{"compound": "ordered PbS0.75Se0.25", "space_group": "R-3m", "system": "-3% equibiaxial strain in (0001), other strain components zero", "method": "PBEsol", "ΔE vs. the undeformed cell [meV/atom]": 20.22, "average in-plane stress (σxx + σyy)/2 (tensile > 0) [GPa]": -4.297}
{"compound": "Pb3SnTe4", "space_group": "P4/mmm", "system": "under biaxial strain of +2.4% in the (001) plane", "method": "AM05", "remark": "doubtful", "ΔE vs. the undeformed cell [meV/atom]": 14.22}
{"compound": "α-GeTe", "space_group": "R3m", "system": "-2.4% biaxial strain in the (10-10) plane, other dimensions held", "method": "PBE", "remark": "doubtful", "ΔE vs. the undeformed cell [meV/atom]": 8.880}
{"compound": "BiCuOTe", "space_group": "P4/nmm", "system": "under biaxial strain of -1% in the (001) plane", "method": "PBE", "ΔE vs. the undeformed cell [meV/atom]": 1.626, "average in-plane stress (σxx + σyy)/2 (tensile > 0) [GPa]": -1.210}
{"compound": "HfO6Pb2Ti", "space_group": "I4mm", "system": "+2% equibiaxial strain in (100), other strain components zero", "method": "PET-OMAD-S+D3(BJ) (machine-learned potential)", "ΔE vs. the undeformed cell [meV/atom]": 9.612, "average in-plane stress (σxx + σyy)/2 (tensile > 0) [GPa]": 5.638}
{"compound": "ordered NbAs0.5P0.5", "space_group": "Pc", "system": "+3% equibiaxial strain in (001), other strain components zero", "method": "PBEsol", "ΔE vs. the undeformed cell [meV/atom]": 39.47, "average in-plane stress (σxx + σyy)/2 (tensile > 0) [GPa]": 12.32}
{"compound": "Cs2F6InRb", "space_group": "Fm-3m", "system": "-3% uniaxial deformation along [111]", "method": "PBEsol", "ΔE vs. the undeformed cell [meV/atom]": 1.192, "uniaxial stress σ (positive in tension) [GPa]": -0.652}
{"compound": "cubic perovskite lanthanum aluminate", "system": "under biaxial strain of +1.5% in the (001) plane", "method": "PET-OMAD-S (machine-learned potential)", "ΔE vs. the undeformed cell [meV/atom]": 5.511, "average in-plane stress (σxx + σyy)/2 (tensile > 0) [GPa]": 5.318}
{"compound": "CoNi2RuSi8", "space_group": "R-3m", "system": "under biaxial strain of +3.6% in the (11-20) plane", "method": "GFN1-xTB (tight binding)", "ΔE vs. the undeformed cell [meV/atom]": 13.84, "average in-plane stress (σxx + σyy)/2 (tensile > 0) [GPa]": 3.725}
{"compound": "CdZn2O3", "space_group": "Cm", "system": "+3% uniaxial strain along [100]", "method": "PBEsol", "ΔE vs. the undeformed cell [meV/atom]": 3.223, "uniaxial stress σ (positive in tension) [GPa]": 2.787}
{"compound": "ordered Cd0.5Zn0.5F2", "space_group": "Cmmm", "system": "-2% uniaxial deformation along [100]", "method": "PET-OMAD-S+D3(BJ) (machine-learned potential)", "ΔE vs. the undeformed cell [meV/atom]": 1.775, "uniaxial stress σ (positive in tension) [GPa]": -2.131}
{"compound": "HfO6SnSr2", "space_group": "I4/m", "system": "-3% uniaxial deformation along [110]", "method": "SevenNet-l3i5 (machine-learned potential)", "ΔE vs. the undeformed cell [meV/atom]": 9.419, "uniaxial stress σ (positive in tension) [GPa]": -7.397}
{"compound": "Fe5Mn", "space_group": "P-3m1", "system": "under biaxial strain of +1.5% in the (0001) plane", "method": "MACE-MPA-0 (machine-learned potential)", "ΔE vs. the undeformed cell [meV/atom]": 5.466, "average in-plane stress (σxx + σyy)/2 (tensile > 0) [GPa]": 5.012}
{"compound": "ordered In0.875Al0.125As", "space_group": "Pmm2", "system": "+4.5% equibiaxial strain in (001), other strain components zero", "method": "WC", "ΔE vs. the undeformed cell [meV/atom]": 40.05, "average in-plane stress (σxx + σyy)/2 (tensile > 0) [GPa]": 4.612}
{"compound": "CdHg2Te4Zn", "space_group": "Pmm2", "system": "-2.4% uniaxial deformation along [001]", "method": "PBE", "ΔE vs. the undeformed cell [meV/atom]": 1.519, "uniaxial stress σ (positive in tension) [GPa]": -0.542}
{"compound": "NaSi2N3", "space_group": "Cmc21", "system": "+3.38% shear strain between [100] and [001]", "method": "PBE+D3(BJ)", "ΔE vs. the undeformed cell [meV/atom]": 3.357, "tangential stress [GPa]": 3.002}